{"compound": "MnSe", "space_group": "Pmm2, orthorhombic", "method": "DFT-r2SCAN", "calculated largest energy gap near the Fermi level [eV]": 1.340, "calculated electronic gap between occupied and empty levels [eV]": 1.340, "measured": "MnSe (NaCl type, Fm-3m): band gap 2.5 eV"}
{"compound": "AlNaSe2", "space_group": "I-42d, tetragonal", "system": "Br replacing Se (Br_Se), 1 out of 16", "method": "DFT-HSE06", "calculated largest energy gap near the Fermi level [eV]": 2.787, "calculated electronic gap between occupied and empty levels [eV]": 0.320, "total spin moment m_s of the cell [μB]": 1, "highest spin magnetic moment among all atomic sites [μB]": 0.143}